Computed values

We ran r²SCAN on Ta3AsSe3 (space group P6_3/m) and found that its tantalum electric field gradient (V_zz) is -3.19 ×10²¹ V/m², its Ta quadrupolar asymmetry parameter η_Q is 0.84, its magnitude of C_Q(Ta) is 244 MHz, its highest Ta NQR frequency is 48.4 MHz, its arsenic electric field gradient (V_zz) is -0.45 ×10²¹ V/m² and its As quadrupolar asymmetry parameter η_Q is 0.00.
When Ti8C3O3N (space group R-3m) is calculated with r²SCAN, the D(E_F) is 0.47 per eV per atom.
When Pd3Ag2 (space group R-3m) is calculated with r²SCAN, the d_NN(Pd–Pd) is 2.77 angstrom and the d_NN(Ag–Ag) is 2.81 angstrom.
When SrRh2Sn2 (space group I4/mmm) is calculated with r²SCAN, the n(Rh 4d) per atom summed over filled states is 8.5, the DOS-weighted average of E − E_F over occupied Rh 4d states is -2.51 eV, the n(Sn 5s) per atom summed over filled states is 1.5, the DOS-weighted average of E − E_F over occupied Sn 5s states is -7.88 eV, the n(Sn 5p) per atom summed over filled states is 2.9 and the DOS-weighted average of E − E_F over occupied Sn 5p states is -3.06 eV.
When Hf3Pd2Al7 (space group R-3m) is calculated with r²SCAN, the ε″ (interband, 0.5 eV) is 46, the ε″ (interband, 0.75 eV) is 34, the ε″ (interband, 1 eV) is 24, the ε″ (interband, 1.25 eV) is 25, the ε″ (interband, 1.5 eV) is 28 and the ε″ (interband, 2 eV) is 26.
When ScP (scandium phosphide) (space group P6_3/mmc) is calculated with r²SCAN, the Fermi-level DOS projected onto Sc 3d orbitals (per eV per Sc atom) is 0.14 and the Fermi-level DOS projected onto P 3p orbitals (per eV per P atom) is 0.062.
We ran r2SCAN+rVV10 on CsCdRuBr6 (space group C2) and found that its n(Cs 5p) per atom summed over filled states is 6.0, its barycentre of the filled part of the Cs 5p band referenced to the valence band edge E_v is -7.93 eV, its n(Cd 4d) per atom summed over filled states is 10, its barycentre of the filled part of the Cd 4d band referenced to the valence band edge E_v is -8.05 eV, its n(Ru 4d) per atom summed over filled states is 6.7 and its barycentre of the filled part of the Ru 4d band referenced to the valence band edge E_v is -2.15 eV.
When ZrTeS (space group Pm) is calculated with r2SCAN+rVV10, the average partial charge on zirconium by Bader partitioning is 1.80 e, the average partial charge on tellurium by Bader partitioning is -0.62 e and the average partial charge on sulfur by Bader partitioning is -1.18 e.